First-principles data

Crystal & Symmetry & Case & Functional & Remark & Result \\
\hline
the reaction CH2NH2* → CH2NH* + H* on Al-terminated D023-ZrAl3(110) & - & - & r2SCAN+rVV10//rev-vdW-DF2 & the same calculation in rev-vdW-DF2 missed its lab check & E$_a$ from the adsorbed reactant 1.52 eV \\
the aqueous conversion of [Ta(C2H2O3)(OH)4]⁻ (distorted octahedral, singlet, ligand bound by 1 alcohol O and 1 carboxyl O) to [TaO(C2H2O3)(OH)2]⁻ (square pyramidal, singlet, ligand bound by 1 alcohol O and 1 carboxyl O) & - & balanced by liquid water; ligand, in any protonation state: glycolate & LC-ωPBE-D3(BJ)/SMD//B3LYP-D4 with no outer waters & not checked against measurements & ΔG° at 25 °C 9.5 kJ/mol \\
aqueous conversion of [WO(C7H4O3)(OH)2(H2O)] (distorted octahedral, singlet, ligand bound by 1 carboxyl O and 1 phenolic O) to [WO2(C7H5O3)(OH)] (square pyramidal, singlet, ligand bound by 1 carboxyl O and 1 phenolic O, protonated at carboxyl O) & - & balanced by liquid water; ligand, in any protonation state: salicylate & PBE0-D3(BJ)/SMD//B3LYP-D4 with no outer waters & not checked against measurements & ΔG° at 25 °C 4.1 kJ/mol \\
Ga$_3$AlP$_4$ & P-43m, no. 215 & Cr$_{\mathrm{Al}}$ center, ordered phase of the alloy & r2SCAN with HSE06 band edges & a charge may not be stable; this method missed its lab check & lowest thermodynamically stable charge state -2 e \\
(100)-oriented Si$_{0.5}$Ge$_{0.5}$ with a 2×1 surface whose dimer atoms each carry one Cl & - & etch step (*Si)SiCl3 + *Ge-Cl → *Si-*Ge + SiCl4(g), where the two that stay were already bonded before the step (SiCl4 leaving, with a neighbour's Cl; once the site has reacted with 2 Cl2), initial-state bond distances at the Si site: 2.05, 2.05 and 2.06 Å to Cl, 2.46 Å to another Si, with the 2.46 Å bond breaking, surface cell of 1.22 nm² & HSE06-D3(BJ)//r2SCAN+rVV10 with a ωB97M-V cluster correction & r2SCAN+rVV10 missed its lab check on desorption; includes a rearrangement after desorption; includes the strain of a crowded layer; may include the relief of strain in an etched pit; one random arrangement of the alloy & desorption energy E$_{des}$ of the volatile product -0.14 eV \\
the aqueous conversion of [Ga(C4H13N3)(H2O)3]³⁺ (octahedral, singlet, ligand bound by 3 amine N) to [Ga(C4H14N3)(OH)(H2O)3]³⁺ (octahedral, singlet, ligand bound by 2 amine N, protonated at amine N) & - & balanced by liquid water; ligand, in any protonation state: diethylenetriamine & LC-ωPBE-D3(BJ)/SMD//B3LYP-D4 with no outer waters & not checked against measurements & ΔG° at 25 °C 6.5 kJ/mol \\
hexagonal GeO$_2$ & - & (N$_{\mathrm{O}}$–N$_{\mathrm{O}}$) defect complex, charge -1, spin 1/2, about C1 symmetry, nucleus: O with 2 Ge at 1.73 to 1.77 Å, 2.91 Å from the atom with the most spin & HSE & this charge is never the stable one & isotropic ¹⁷O hyperfine constant A$_{iso}$ -5.05 MHz; ¹⁷O anisotropic HFCC A$_{aniso}$ (A∥ = A$_{iso}$ + 2A_aniso) -2.81 MHz; ¹⁷O quadrupolar coupling constant C$_Q$ -7.77 MHz; quadrupole asymmetry parameter 0.49; Voronoi spin population of the atom 0.015 electrons; local s-channel spin population (PAW-sphere projection) 0.001 electrons \\
Q³ α-cristobalite SiO$_2$(101) surface (4.9 SiOH nm⁻²) & - & band of the Zn-O stretch of OH bonded to Zn (mixed with the Zn-O stretch of O bonded to Si and Zn; one mode per cell) at the reacting site before the step Zn-O-H* + HfCl4 → Zn-O-HfCl3* + HCl (earlier: ZnMe2 binds at O-H and loses Me as CH4, then H2O replaces the grafted group's Me with OH, releasing CH4), cell covering 1.6 square nanometres & GGA-PBEsol & - & average interatomic distance in the bonds that stretch 1.808 angstrom \\